| Formula | Space group | System | Theory | Remark | Result | experiment |
|---|---|---|---|---|---|---|
| C$_{3}$CrSiTa | P3m1 | - | LAK | - | density of states N(E) averaged over approximately E$_{F}$ ± 0.2 eV 0.295 states/eV per atom; spin polarization near E$_{F}$ -36.92 %; maximum site-projected spin moment 2.478 Bohr magnetons | - |
| ordered AlP$_{0.5}$As$_{0.5}$ | R$\bar{3}$m | - | revTPSS | - | density of states N(E) averaged over approximately E$_{F}$ ± 0.2 eV 0.298 states/eV per atom | - |
| tau-manganese aluminum | P4/mmm | uniaxial strain ε = +1% along [100] | r²SCAN+rVV10 | - | density of states N(E) averaged over approximately E$_{F}$ ± 0.2 eV 0.510 states/eV per atom; ⟨v$_{F}$⟩ 5.306 10⁵ m/s; spin polarization near E$_{F}$ -45.76 %; maximum site-projected spin moment 2.849 Bohr magnetons; strain energy E$_{s}$ 0.950 meV/atom; σ$_{uniaxial}$ (tensile > 0) 2.093 GPa | unstrained MnAl (τ, P4/mmm): ordered moment 1.94 μB (for Mn) |
| C$_{2}$Mo$_{4}$SiZn | P$\bar{6}$m2 | - | optB88-vdW | doubtful: the average over energy may be far from the value at the Fermi level itself, and can even change the other way | density of states N(E) averaged over approximately E$_{F}$ ± 0.2 eV 0.483 states/eV per atom | - |
| In$_{4}$IrPtSr$_{2}$ | Amm2 | at the lattice parameters of Sr$_{2}$CoIrIn$_{4}$ | PBEsol | - | density of states N(E) averaged over approximately E$_{F}$ ± 0.2 eV 0.484 states/eV per atom | - |
| Sr2Pt2GaGe | P4mm | - | r2SCAN | - | density of states N(E) averaged over approximately E$_{F}$ ± 0.2 eV 0.644 states/eV per atom | - |
| HgLaYZn | F$\bar{4}$3m | - | mBEEF | - | density of states N(E) averaged over approximately E$_{F}$ ± 0.2 eV 1.029 states/eV per atom; ⟨v$_{F}$⟩ 2.757 10⁵ m/s | - |
| AlCu$_{4}$Ti | Cmmm | - | optB88-vdW | - | density of states N(E) averaged over approximately E$_{F}$ ± 0.2 eV 0.322 states/eV per atom | - |
| Hf2MoCu | Fm-3m | - | sX-LDA | - | density of states N(E) averaged over approximately E$_{F}$ ± 0.2 eV 0.559 states/eV per atom; ⟨v$_{F}$⟩ 5.102 10⁵ m/s | - |
| MgPt$_{2}$Si$_{2}$Y | P$\bar{3}$m1 | - | HSE06 | - | density of states N(E) averaged over approximately E$_{F}$ ± 0.2 eV 0.306 states/eV per atom | - |
| Hf4N | Pm-3m | - | HSE06 | - | density of states N(E) averaged over approximately E$_{F}$ ± 0.2 eV 0.769 states/eV per atom | - |
| MoS$_{4}$Zr | Cm | - | HSE06+D3(BJ) | - | density of states N(E) averaged over approximately E$_{F}$ ± 0.2 eV 0.169 states/eV per atom | - |
| CoIrMnPb | F$\bar{4}$3m | under an applied pressure of 12 GPa | WC | - | density of states N(E) averaged over approximately E$_{F}$ ± 0.2 eV 0.291 states/eV per atom; ⟨v$_{F}$⟩ 6.029 10⁵ m/s; spin polarization near E$_{F}$ 80.39 %; maximum site-projected spin moment 3.343 Bohr magnetons | - |
| Cu$_{6}$NbTi | P4/mmm | - | r²SCAN+rVV10 | - | density of states N(E) averaged over approximately E$_{F}$ ± 0.2 eV 0.509 states/eV per atom | - |
| Ru2Ir3Ag | P4/mmm | - | HSE06 | - | density of states N(E) averaged over approximately E$_{F}$ ± 0.2 eV 0.607 states/eV per atom; shear modulus (VRH average) 160.1 GPa; isotropic Young's modulus in the Voigt–Reuss–Hill (VRH) scheme 403.6 GPa; second-order elastic constant C$_{11}$ 638.1 GPa; second-order elastic constant C$_{12}$ 99.98 GPa; second-order elastic constant C$_{13}$ 174.7 GPa | - |
| ZrMo2Si6 | C222 | - | MS1 | doubtful: the average over energy may be far from the value at the Fermi level itself, and can even change the other way | density of states N(E) averaged over approximately E$_{F}$ ± 0.2 eV 0.246 states/eV per atom | - |